Compound  Space group  Method  Result
Mg$_2$WO$_5$  Cmcm  HSE06  theoretical band gap 3.90 eV
Ni$_8$SiB$_2$  C2/m  r2SCAN  Re ε$_r$ at 633 nm wavelength -7.4; imaginary part of the dielectric constant at a wavelength of 633 nm 17
ordered Hg$_{0.25}$Zn$_{0.75}$O  Pmn2$_1$  HSE06  theoretical band gap 1.23 eV
K$_3$AmAs$_2$S$_8$  C2/c  r2SCAN+rVV10  μ$_{0M}$ 0.18 T
C$_8$H$_4$MnO$_4$  P2/c  r2SCAN+rVV10 shifted to the HSE06 gap  direct absorption onset at α = 1 μm⁻¹ 3.50 eV; theoretical absorption onset relative to the band gap 0.02 eV; direct absorption onset at α = 10 μm⁻¹ 3.63 eV; direct absorption coefficient at 589 nm 0.00 per μm; ideal solar cell efficiency for a 0.5 μm thick absorber with direct absorption only 1.2 %
K$_4$Np$_3$MoO$_{12}$  C2/m  r2SCAN+U  magnitude of the Mo spin magnetic moment with spin-orbit coupling 1.74 μB; spin contribution to the total magnetic moment with SOC 4.88 μB per formula unit
Ca2IrSi2  C2/m  r2SCAN  DOS at E$_F$ 0.35 per eV per atom
Fe2HfGe  Fm-3m  r2SCAN  B$_0$ 154 GPa